VO2 (space group Pmc21) | LDA (remark: not the ground state) | net spin moment: 0.00 Bohr magnetons per atom
cubic FeLaO3 | PW91 | net spin moment: 0.57 Bohr magnetons per atom; vs measured: FeLaO3 (orthorhombic perovskite, Pnma): saturation moment per atom 0.0088 μB (single crystal, in a saturating field, weak ferromagnetic moment of canted antiferromagnet, bulk)
CuF6Sn (space group R-3) | r²SCAN | net spin moment: 0.12 Bohr magnetons per atom
Cr2O6Sr3 (space group R-3c) | r²SCAN | net spin moment: 0.00 Bohr magnetons per atom
F5Mn2O15V8 (space group Amm2) | PBE+U | net spin moment: 0.63 Bohr magnetons per atom
PrTiO2S (space group P4/mmm) | PBE (remark: not the ground state) | net spin moment: 0.50 Bohr magnetons per atom
Ti3VS8 (space group P2/m) | PBE+D3(BJ) | net spin moment: 0.07 Bohr magnetons per atom
Co2Ga3Ir (space group P4/mmm) | vdW-DF-C09 | net spin moment: 0.08 Bohr magnetons per atom
PtNi4 (space group R-3m), +2% biaxial strain in the (0001) plane | PBE | net spin moment: 0.60 Bohr magnetons per atom
CrCuF6Sr (space group P-31c) | PBE+U | net spin moment: 0.33 Bohr magnetons per atom
CrMoSb4 (space group P2/m), -1.5% biaxial strain in the (001) plane | r²SCAN | net spin moment: 0.00 Bohr magnetons per atom
AlFeNiRu (space group F-43m) | PBE | net spin moment: 1.04 Bohr magnetons per atom
CoHg5O6 (space group P3m1) | LDA | net spin moment: 0.28 Bohr magnetons per atom
BiCo2NaO6 (space group P4mm) | r²SCAN | net spin moment: 0.00 Bohr magnetons per atom
CoCu8Ni3 (space group Pm-3m) | LAK | net spin moment: 0.17 Bohr magnetons per atom
SiTiV (space group F-43m) | HSEsol | net spin moment: 1.51 Bohr magnetons per atom